formula; space group; theory; result; observed
Ba₄InPu₃O₁₂; P1̄; r²SCAN+U; "Bader volume averaged over Ba sites 23.8 Å3; Bader volume averaged over In sites 11.9 Å3; Bader volume averaged over Pu sites 15.1 Å3; Bader volume averaged over O sites 14.5 Å3"; -
MoIBr₃; C2/m; r²SCAN+U+rVV10; D(EF) with spin-orbit interaction 0.53 per eV per atom; -
Sr₂MgZn₂Sn₂(PO₄)₄; P1; HSE06 hybrid DFT; "calculated minimum vertical gap between the valence and conduction bands 2.76 eV; calculated fundamental gap including spin–orbit effects 2.57 eV; calculated Eg^dir (with SOC) 2.74 eV"; -
Ni₄Pt₂Ga; P1; r2SCAN meta-GGA; volume 12.5 Å³/atom; -
ScRuPtAl; F4̄3m; r2SCAN meta-GGA; "wavelength of the reflectance dip 480 nm; dip reflectance 38 %"; -
Sc₃Zr₂NbN₆; C2/m; r2SCAN meta-GGA; "wavelength of the reflectance dip 400 nm; dip reflectance 11 %"; -
Na2TiF6; P321; r2SCAN meta-GGA; "E above hull 0.0 meV atom⁻¹; crystal binding energy relative to isolated atoms 4.81 eV atom⁻¹; density ρ 2.80 g cm⁻³"; Na2TiF6 (hexagonal, P-3m1): density = 2.78 g/cm³
hcp magnesium metal; P6₃/mmc; r2SCAN meta-GGA; formation energy 0.00 eV atom⁻¹; -
Y₂RhIr₃; R3̄m; r2SCAN meta-GGA; interband ε2 averaged over 800–2500 nm 61; -
BaPd₂InSn; P4/nmm; r2SCAN meta-GGA; "distance between the nearest palladium and indium atoms 2.71 Å; distance between the nearest palladium and tin atoms 2.74 Å; distance between the nearest barium and palladium atoms 3.51 Å"; -
NaGd3Ti2Sb2O14; C2/m; r2SCAN meta-GGA; formation energy -2.93 eV atom⁻¹; -
SrPtCuSb₂; P4/nmm; r2SCAN meta-GGA; interband ε2 averaged over 800–2500 nm 26; -
PdPt₂Al₂; P4/mbm; r2SCAN meta-GGA; "ε2 at 0.5 eV excluding the intraband (Drude) term 71; ε2 at 0.75 eV excluding the intraband (Drude) term 41; ε2 at 1 eV excluding the intraband (Drude) term 24; ε2 at 1.25 eV excluding the intraband (Drude) term 20; ε2 at 1.5 eV excluding the intraband (Drude) term 18; ε2 at 2 eV excluding the intraband (Drude) term 17"; -
RaMnF4; Cmc21; HSE06 hybrid DFT; max abs(m) in Mn atomic spheres 4.21 μB; -
CsRb₃S₂; P4̄m2; r²SCAN + spin-orbit coupling; "energy separation of the spin-split valence bands 0.00 meV; linear-in-k valence-band spin-splitting parameter 0.05 eV Å; conduction-electron spin splitting 0.00 meV"; -
Nb₂Fe₃Ge; R3̄m; r2SCAN meta-GGA; "intraband plasma frequency 2.69 eV; rms band velocity at the Fermi level 1.89 ×10⁵ m/s; interconnect figure of merit ρλ 14.0 ×10⁻¹⁶ Ω m²; minimum plasma energy ħω_p 2.56 eV; largest principal value of ωp 2.92 eV; product of resistivity and electron mean free path along the most favourable axis 11.2 ×10⁻¹⁶ Ω m²"; -